B_N in cubic boron nitride (charge +1, spin 1/2, about Cs symmetry, nucleus: N with 4 B at 1.54 to 1.59 Å, 2.39 Å from the atom with the most spin) was studied in PBEsol on HSE06 geometries (remark: the ground state is unsure), where its a_iso(¹⁴N) equals 6.67 MHz, its ¹⁴N dipolar HFCC A_dip (A∥ = A_iso + 2A_dip) equals 2.87 MHz, its ¹⁴N nuclear quadrupole coupling constant equals 0.68 MHz and its Voronoi atomic spin population ρ equals 0.044 electrons.

Within HISS, the nitrogen-decorated oxygen vacancy close to the a-Al2O3/bixbyite-In2O3(001) interface (in bixbyite In2O3, 2.4 Å from interface 1) (remark: one site in one model; the passivant doesn't stay bonded at the defect; includes a wider rearrangement of the stack; an unsure charge correction; not checked against measurements) is found to have a binding energy relative to an isolated N atom (positive when bound) with the Fermi level at the valence band maximum of bixbyite In2O3 of 8.00 eV.

substitutional Ti_Si at the coincidence-site interface of C54-structure TiSi2(001) with the (0001) surface of Ru (one antisite atom per 0.79 nm², matched at 1:3 surface cells, rotated by 29.9°, Ru strained by 2% and 1.4%, with a the shortest axis and c the longest) was studied in r2SCAN (remark: this method missed its lab check; an idealized interface, with no sites tried inside the Ru; the conductor would break within itself first), where its Rice–Wang ΔW_sep per antisite atom, antisite on the Ru fracture surface (negative = embrittling) equals -0.26 eV.

Within PBEsol, Zn/Hf co-substituted wurtzite AlN with cation-site fractions of 8.33% Zn and 8.33% Hf (film orientation (0001), +1% biaxial strain, single quasi-random Al40Zn4Hf4N48 supercell, lowest unconstrained path located for switching 48 formula units) (remark: not checked against measurements) is found to have a ferroelectric switching energy barrier of 74.9 meV per formula unit.

Within HSE06, Cu on Ge's site in diamond-cubic Ge (Fd-3m) (at the measured lattice, charge 0, spin 1/2, about Cs symmetry, nucleus: Ge with 4 Ge at 2.45 to 2.48 Å, 3.95 Å from the atom with the most spin, mean of 2 alike) (remark: probably depends on the cell's size; sensitive to the k-mesh) is found to have a Voronoi atomic spin population ρ of 0.016 electrons, a s-projected spin magnetization within the atom's PAW sphere of 0.001 electrons and a p contribution to the site's PAW-sphere spin magnetisation of 0.009 electrons.

Within harmonic transition-state theory on optB88-vdW//rev-vdW-DF2, NH3* → NH2* + H* on Mo(321) already carrying 6.3 × 10¹⁴ I adatoms/cm² (1.11 nm² of surface per periodic cell) (remark: the same calculation in rev-vdW-DF2 missed its lab check on clean surfaces' barriers; the barrier may be too high, as the path starts above the reactants' lowest state; the layer rearranges into a higher form than its reference, and a lower one may exist; any barrier to entering the layer is left out) is found to have a log₁₀ of the reaction probability per gas-surface collision at 300 °C, without blocking by the layer of -4.2.

An O atom (bonded to 1 Ga and 2 Zn at 1.82 to 1.93 Å) in amorphous gallium zinc oxide with an atomic Ga:Zn ratio of 1:2 (defect-free, melt-quenched sample 7) was studied in LAK on r2SCAN geometries (remark: such values missed their lab check; a learned potential made the glass), where its ¹⁷O quadrupolar coupling constant C_Q equals 4.70 MHz.

Within r2SCAN molecular dynamics, the recoil ejection of SiBr from the surface of β-Si3N4(0001) with 6.0 NH2 and 6.0 NH per nm², then modified (NH2 replaced by Br: 0.7 per nm²) (kick along the outward normal to the group SiBr as a whole, which has 3 Si-N bonds to the surface and whose Si lies 2.30 Å below the highest atom, 1.50 nm² cell at 0 K, one trajectory after a recoil of 64.16 eV, the departing fragment being the kicked atoms with any ligands that hung on them, less any that have broken away) is found to have a restoring force on the departing fragment at 5.05 fs of 7.43 eV/Å, a restoring force on the departing fragment at 10.12 fs of 9.00 eV/Å, a restoring force on the departing fragment at 15.23 fs of 6.16 eV/Å, a restoring force on the departing fragment at 20.34 fs of 4.25 eV/Å, a restoring force on the departing fragment at 25.47 fs of 3.63 eV/Å and a restoring force on the departing fragment at 30.62 fs of 3.77 eV/Å.

An O atom (bonded to 1 Ga and 2 Zn; 1.69 Å from the defect) at interstitial H (charge -1; as a hydroxyl; nearest metals Zn at 2.3 Å, Zn at 2.4 Å, Zn at 2.6 Å, Ga at 2.6 Å and Zn at 2.6 Å) in amorphous gallium zinc oxide with an atomic Ga:Zn ratio of 1:5 was studied in HSE06 on r2SCAN geometries (remark: such values missed their lab check; a learned potential made the glass; metals trap two of the electrons, and in HSE06 such forms are almost never as stable as charge +1; includes a lasting rearrangement of the glass), where its ¹⁷O quadrupolar coupling constant C_Q equals 4.03 MHz.

an MFM capacitor at V = 0 (film: Pca21 Hf0.5Zr0.5O2 (001), both electrodes: Zr (0001)) (8 cation planes thick, ordered alloy, hcp Zr strained to fit the film, abrupt single-domain model, polarization counted from cubic fluorite, polarized from bottom to top, with one O moved from the film's outermost layer into the electrode at the bottom interface, one per 79 Å², neutral cell) was studied in RPBE on r2SCAN+rVV10 geometries (remark: the same calculation in r2SCAN+rVV10 missed its lab check; the electrode is strained by up to 6.6%; an electrode reconstructed), where its film-to-electrode O transfer energy ΔE equals 0.14 eV.

Within r2SCAN molecular dynamics, the recoil ejection of Al(OH) from the surface of hydroxylated α-Al2O3(0001), with 5.1 terminal OH and 5.1 bridging OH per nm² (kick along the outward normal to the group Al(OH) as a whole, which has 3 Al-O bonds to the surface and whose Al lies 2.31 Å below the highest atom, 1.37 nm² cell at 0 K, one trajectory after a recoil of 14.98 eV) is found to have a force on Al(OH) at 6.62 fs (positive back toward the surface) of 6.56 eV/Å, a force on Al(OH) at 13.56 fs (positive back toward the surface) of 8.20 eV/Å, a force on Al(OH) at 23.37 fs (positive back toward the surface) of 7.58 eV/Å, a force on Al(OH) at 35.37 fs (positive back toward the surface) of 2.56 eV/Å, a force on Al(OH) at 54.87 fs (positive back toward the surface) of 1.65 eV/Å and a force on Al(OH) at 80.32 fs (positive back toward the surface) of 0.26 eV/Å.

An O atom (bonded to 4 Zn; 2.73 Å from the defect) at interstitial H (charge -1; as H on metal; nearest metals Zn at 1.7 Å, Zn at 1.7 Å, Zn at 2.1 Å, Zn at 2.6 Å and In at 3.1 Å) in amorphous indium zinc oxide with an atomic In:Zn ratio of 1:5 was studied in r2SCAN (remark: such values missed their lab check; a learned potential made the glass; usually not the lowest form at this charge; the sign means little, as η is near 1), where its ¹⁷O quadrupolar coupling constant C_Q equals -1.02 MHz and its quadrupole asymmetry parameter η equals 0.95.

the aqueous oxidation of the Si-H bond of Si(GeH3)3-H (a cluster model of SiGe) by ClO⁻ (3 further explicit waters, etchant at 1 mol/L, multistep oxidation) was studied in B3LYP-D4/C-PCM (remark: this method missed its lab check; only the oxidant's O transfer was searched, and its Cl transfer may be much faster), where its rise in G at 25 °C evaluated between the same two points as the ωB97M-V barrier equals 81.0 kJ/mol.

Within r2SCAN, an O atom (bonded to 3 In and 1 Ga; 2.42 Å from the defect) at an O vacancy (charge 0; the missing O was bonded to 1 In and 2 Ga; nearest metals In at 1.5 Å, Ga at 1.8 Å, Ga at 2.5 Å, Ga at 3.0 Å and Ga at 3.6 Å) in amorphous In-Ga oxide (In:Ga = 1:1) (remark: not checked against measurements; a learned potential made the glass; with the core hole its sign may differ) is found to have an initial-state O 1s core-level binding energy shift relative to the O average in the defect-free film of 0.61 eV and an initial-state contribution to the O 1s binding energy shift, referenced to the same atom with no defect present of 0.44 eV.

Within HSE06 on r2SCAN+rVV10 geometries, polar orthorhombic Hf0.5Zr0.5O2 (Pca2₁) with N on 3.12% of anion sites, charge-compensated by vacancies on 1.56% of O sites (ε = +2% (biaxial), (111) film, Hf16Zr16O61N2 SQS supercell, uniform P reversal along the tetragonal-mediated path) (remark: not checked against measurements) is found to have a ferroelectric switching energy barrier of 37.1 meV per formula unit.

CH3CCHC* → CH2CCHC* + H* on Al/Ru-terminated RuAl(110) was studied in RPBE//rev-vdW-DF2, where its transition-state energy relative to the adsorbed reactant equals 0.41 eV.